crystal; symmetry; system; functional; remark; result
wurtzite AlN; P6₃mc; Hf–vacancy defect pair (Hf(Al)–V(N)), total magnetization (μB): 1 for q = +1, 2 for q = 0; HSE06; such values missed their lab check; "emission width at 0 K (electron capture at charge +1) 0.50 eV; emission width at 0 K (hole capture at charge 0) 0.50 eV"
4H-SiC; -; Sc–C defect pair (Sc(Si)–Cᵢ), quasi-cubic Si site, spin moment 0 μB in charge state +3 and 1 μB in charge state +2; HISS; "the same atoms are lower as another defect; one charge is never the lowest (negative U); an unsure charge correction; such values missed their lab check"; emission width at 0 K (electron capture at charge +3) 0.48 eV